Computed values

orthorhombic YAlGeO<sub>5</sub> (#55) by DD-r²SCANH with spin-orbit coupling => excess of the least direct gap over the band gap by DD-r2SCANH 0.00 eV
cubic Ca<sub>3</sub>CdTe<sub>4</sub> (#215) by DD-r²SCANH with spin-orbit coupling => excess of the least direct gap over the band gap by DD-r2SCANH 0.00 eV
monoclinic CdSe<sub>2</sub>O<sub>5</sub> (#15) by DD-r²SCANH with spin-orbit coupling => excess of the least direct gap over the band gap by DD-r2SCANH 0.10 eV
CdTe by DD-r²SCANH with spin-orbit coupling => excess of the least direct gap over the band gap by DD-r2SCANH 0.00 eV